| compound | case | theory | remark | ⁶⁹Ga A-tensor eigenvalue of least magnitude [MHz] | intermediate-magnitude principal value of the ⁶⁹Ga hyperfine tensor [MHz] | ⁶⁹Ga A-tensor eigenvalue of largest magnitude [MHz] |
|---|---|---|---|---|---|---|
| wurtzite gallium(III) nitride | Ni interstitial, charge +2, spin 1, about C3v symmetry, nucleus: Ga with 4 N at 1.84 to 2.06 Å and 1 Ni at 2.29 Å, 2.29 Å from the atom with the most spin, mean of 3 alike | HSE06 hybrid DFT | the isotropic part lacks core polarization | -17.3 | -19.2 | -19.5 |